DFT (PBEsol) gives ScAl2GaO6 (R3) a ρ_calc of 4.594 g/cm³, a mean nearest-neighbour (NN) spacing of 1.912 Å, an a-axis lattice constant of 4.982 Å, a unit-cell parameter c of 13.35 Å and a mean distance between the scandium site and the 6 closest atoms of 2.097 Å.
DFT (PBEsol) gives Cd5HgTe6 (P3m1) a heat of formation of -0.34 eV per atom.